reaction Cu(hfac)(cod)(g) + 1/2 N2H4(g) → Cu(s) + Hhfac(g) + cod(g) + 1/2 NHNH(g), Hhfac: hexafluoroacetylacetone (enol), cod: 1,5-cyclooctadiene, hfac: hexafluoroacetylacetonate by RPBE//rev-vdW-DF2 (remark: this method missed its lab check, putting depositions too far uphill) => electronic reaction energy 0.35 eV, reaction free energy with each gas at 1 bar (200 °C) -0.57 eV, reaction free energy with each gas at 1 bar (300 °C) -0.74 eV, reaction free energy with each gas at 1 bar (400 °C) -0.91 eV
a-InGaZnO (In:Ga:Zn = 2:1:3), O atom (neighbours Ga at 1.84 Å (which has 4 O), Zn at 1.87 Å (4 O), In at 2.19 Å (6 O); 2.65 Å from the defect) at an O vacancy (charge +2; the missing O was bonded to 2 In and 1 Zn; nearest metals In at 2.3 Å, In at 2.5 Å, Zn at 2.8 Å, Ga at 2.9 Å and Ga at 3.0 Å) by r²SCAN ΔSCF (remark: not checked against measurements; a learned potential made the glass; without the cell's charged background, about 0.2 eV higher per unit of positive charge) => core-level O 1s binding-energy shift (relative to its element's mean in the defect-free film) 0.35 eV
amorphous oxide of Ga and Zn in the atomic ratio 2:1, Zn atom (bonded to 4 O; 3.45 Å from the defect) at interstitial H (charge +1; as a hydroxyl; nearest metals Ga at 2.3 Å, Zn at 2.5 Å, Zn at 2.5 Å, Ga at 2.9 Å and Ga at 3.1 Å) by r2SCAN (remark: not checked against measurements; a learned potential made the glass; without the cell's charged background, about 0.2 eV higher per unit of positive charge; with the core hole its sign may differ) => initial-state Zn 1s binding-energy shift (relative to its element's mean in the defect-free film) -0.35 eV, initial-state Zn 1s binding-energy shift (relative to the same atom without the defect) 0.07 eV
a-InGaZnO4 (cooling rate 270 K/ps), O atom (neighbours Ga at 1.86 Å (which has 5 O), Ga at 1.86 Å (3 O), Ga at 2.16 Å (5 O); 3.13 Å from the defect) at an O vacancy (charge 0; the missing O was bonded to 1 In and 2 Ga; nearest metals Ga at 1.4 Å, Ga at 1.5 Å, In at 2.3 Å, In at 3.3 Å and In at 3.7 Å), broadening = 1 eV, energy calibrated to expt. ZnO peak by r²SCAN with a full core hole (remark: such values missed their lab check; a learned potential made the glass; includes a lasting rearrangement of the glass) => onset of the O K-edge absorption (where the cross-section reaches 0.25 Mb) 531.95 eV, centroid of the O K-edge absorption (over 528 to 548 eV) 538.55 eV, peak energy of the O K-edge absorption (1st of 2 peaks) 534.5 eV, peak energy of the O K-edge absorption (2nd of 2 peaks) 539.7 eV
aqueous conversion of [Ga(C2H3O2)3(H2O)3] (octahedral, singlet, ligand bound by 3 carboxyl O) to [Ga(C2H3O2)3(H2O)2] (octahedral, singlet, ligand bound by 4 carboxyl O), balanced by liquid water; ligand, in any protonation state: acetate by PBE0-D3(BJ)/SMD//B3LYP-D4 with no outer waters (remark: not checked against measurements) => standard Gibbs energy change at 25 °C -0.3 kJ/mol
c-In2O3, Co substitutional on In, In site of S6 symmetry, charge state +1, 1 unpaired electrons, carrier scattering excluded, 1×10^20 cm^-3 defects by r²SCAN + T-matrix and Boltzmann transport (remark: this method missed its lab check on dopants that give free carriers; the defect's scattering is probably a little low; leaves out scattering by the defect's spin or reorientation; the change in the bonds probably reaches beyond the atoms calculated) => reduction of the lattice thermal conductivity at 300 K 6.4 %, added thermal resistivity at 300 K 5.1 m K/kW
an extra Y atom in porous organosilicate glass (SiCOH) with two methyl groups to three Si, charge +1, Fermi level at mid-gap, mean over cells' lowest sites by r²SCAN+rVV10 on r²SCAN geometries (remark: not checked against measurements; the glass is a bond-switching model) => solution energy (against bulk Y) -1.09 eV, solution energy (against a free Y atom) -5.43 eV
an O vacancy near the interface of SiO2 on the polar faces of 4H-SiC, 3.1 Å into the amorphous SiO2 from interface 1, the Si face, (0001), of 4H-SiC against SiO2, total charge +1, reaction: Si-H-Si → Si-Si + H on a nearby anion by HSE06 (remark: one path at one site in one model; not checked against measurements) => forward barrier 2.37 eV, reverse barrier 2.17 eV, reaction energy (final less initial state) 0.20 eV
HfAl2O5 in the amorphous state, reaction Al-O + H2 → Al-H + H-O of one molecule with one Al-O bond, single 1.66 Å bond picked for low TS energy, attacked Al 4-fold coordinated by O, leaving O 2-fold coordinated by Al, bond angle at that O 139° by rev-vdW-DF2 on r²SCAN+rVV10 geometries (remark: the same calculation in r2SCAN+rVV10 missed its lab check on reaction energies; a learned potential made the glass; other bonds change too; the search is unsure in glasses with a metal; the attacked bond doesn't fully break) => reaction energy (from the free gas and the empty glass, negative if favourable) 1.07 eV
α-SnO in P4/nmm, interstitial H, charge +1, C1 but nearly Cs symmetry, local vibrational mode: the 2nd highest of 3, a bend or wag of H across its bond to O by HSE06 at r²SCAN's lattice (remark: the structure may be metastable in r2SCAN) => harmonic wavenumber 1037 cm-1
monoclinic HfO2, interstitial Li next to a La substitutional on Hf, charge +2, spin 1, about C1 symmetry, nucleus: O with 3 Hf at 2.11 to 2.26 Å, 1 O at 2.22 Å and 1 Li at 2.26 Å, 2.22 Å from the atom with the most spin by DD-PBE0 on HSE06 geometries => isotropic ¹⁷O hyperfine coupling a -30.4 MHz, axial ¹⁷O hyperfine coupling b (A∥ = a + 2b) -33.8 MHz, quadrupole coupling eQVzz/h of ¹⁷O -6.98 MHz, net spin on the atom (in its Voronoi cell) 0.418 electrons
m-ZrO2, Ti substitutional on Zr, net magnetization 0 μB (q = 0), 1 μB (q = -1) by DD-r²SCAN (remark: the host also self-traps holes; such barriers missed their lab check, and real ones can be far lower) => Marcus capture barrier (hole capture at charge -1) 2.02 eV
single Ni atom adsorbed on 4H-SiC(0001) whose top-layer Si atoms each carry one H by PBEsol (remark: the same calculation in r2SCAN+rVV10 missed its lab check on metal adatoms) => adsorption energy from the free atom (negative if bound) -3.981 eV
amorphous oxide of Ga and Zn in the atomic ratio 1:1, O atom (bonded to 1 Ga and 2 Zn; 3.07 Å from the defect) at an O vacancy holding one H (charge -1; as H on metal; the missing O was bonded to 1 Ga and 2 Zn; nearest metals Ga at 1.7 Å, Zn at 2.0 Å, Zn at 2.3 Å, Zn at 2.8 Å and Ga at 3.6 Å) by HSE06 on r²SCAN geometries (remark: such values missed their lab check; a learned potential made the glass; it may ionize in a larger cell; metals trap two of the electrons) => quadrupole coupling C_Q of ¹⁷O 3.76 MHz
AlF3 bulk in R-3c, etch reaction AlF3(s) + PEt3(g) → AlF3(PEt3)(g) by ωB97M-V//r²SCAN+rVV10 (remark: only r2SCAN+rVV10 has a lab check's verdict) => overall reaction energy per atom removed 1.61 eV
Si(001)-(2×1):H surface, apart from the reacting sites, reaction SiH3* → SiH* + H2(g) (elimination from an adsorbed fragment; the group's H leaves with one of its own H atoms) at the two atoms of one dimer (Si-SiH3 and Si-H), 2.36 nm² slab cell by RPBE//r²SCAN+rVV10 (remark: not checked against measurements) => activation barrier (largest rise from a minimum to a saddle) 2.10 eV, reverse barrier (largest rise from a minimum to a saddle) 0.22 eV
sinoite (Si2N2O), N-on-O antisite defect next to a F substitutional on O, net charge +1, electron spin 1/2, roughly Cs local symmetry by DD-PBE0 on HSE06 geometries => net spin on all the F atoms 0.00 electrons, net spin on all the N atoms 0.98 electrons, net spin on all the O atoms 0.01 electrons, net spin on all the Si atoms 0.01 electrons
hydroxylated β-Ga2O3(010), with 5.8 terminal OH and 5.8 bridging OH per nm², W atom (in F5W; bonded to 5 F, and to O of the surface) of the adsorbed product of the step O-H* + WF6 → O-WF5* + HF, coverage 0.73 per nm² by r²SCAN ΔSCF on r²SCAN+rVV10 geometries (remark: not checked against measurements; the product may have lower forms; less sure, as electrons probably drifted into a level that the hole pulls down; less sure for a transition metal in a compound) => core-level W 4f7/2 binding-energy shift (relative to W bonded to 6 F in gaseous WF6) -3.43 eV, final-state (screening) part of the W 4f7/2 shift (relative to W bonded to 6 F in gaseous WF6) -1.77 eV
SiO2 on pseudomorphic Si0.5Ge0.5(001) with the in-plane lattice constant of Si, Si dangling bond (backed by two Si and one Ge, a centre of the Pb family) with added Cl near the interface, z = 0.9 Å into Si0.5Ge0.5, with z = 0 at interface 1 by HSE06 (remark: one site in one model; shallow levels aren't counted; a lower structure may be missing) => stable charge across the gap of Si0.5Ge0.5 0.00 e
Si0.5Ge0.5(100) with OH bonded to each dimer's Si and H bonded to its Ge, alternating from side to side along the dimer row, band of the bend of GeH bonded to Ge and two Si (2 modes per cell) at the reacting site after the step O-H* + SiMe3(NMe2) → O-SiMe3* + HNMe2, lateral cell size 1.2 nm² by rev-vdW-DF2 (remark: one random arrangement of the alloy; the product may have lower forms) => harmonic wavenumber (intensity-weighted mean) 548 cm-1
Al2Pt in Fm-3m, CaF2-type, under uniaxial tensile stress along [221] by r2SCAN => distance between the Pt-Al neighbours that the load stretches most (at 0% tensile strain) 2.554 Å, distance between the Pt-Al neighbours that the load stretches most (at 1% tensile strain) 2.565 Å, distance between the Pt-Al neighbours that the load stretches most (at 2.5% tensile strain) 2.583 Å, distance between the Pt-Al neighbours that the load stretches most (at 5% tensile strain) 2.618 Å, distance between the Pt-Al neighbours that the load stretches most (at 7.5% tensile strain) 2.655 Å, distance between the Pt-Al neighbours that the load stretches most (at 10% tensile strain) 2.691 Å
gaseous Ru(OH)3, name: trihydroxoruthenium by binary-encounter-Bethe (BEB) theory on G0W0 levels//ωB97X-D3(BJ) (remark: not checked against measurements) => total electron-impact ionization cross section at 70 eV 12.3 Å², total electron-impact ionization cross section at 100 eV 12.4 Å², total electron-impact ionization cross section at 200 eV 10.5 Å², total electron-impact ionization cross section at 500 eV 6.47 Å², total electron-impact ionization cross section at 1000 eV 4.01 Å²
zinc-blende GaP in F-43m, Ca on Ga's site by DD-RSH-CAM (remark: a charge may not be stable; this method missed its lab check) => transition level above valence band (+1/0) 0.27 eV, transition level below conduction band (+1/0) 2.04 eV, transition level above valence band (0/-1) 0.49 eV, transition level below conduction band (0/-1) 1.82 eV
RuSi in Pm-3m, relaxed (110)[001] shear, constant hydrostatic P = 4 GPa, stress and strain measured from the pressurized state by r2SCAN (remark: past the first instability in r2SCAN) => true shear stress (at 14% shear strain) 13.9 GPa, true shear stress (at 17.5% shear strain) 16.4 GPa, true shear stress (at 21% shear strain) 17.8 GPa, true shear stress (at 24.5% shear strain) 18.4 GPa, true shear stress (at 28% shear strain) 18.6 GPa, true shear stress (at 31.5% shear strain) 18.5 GPa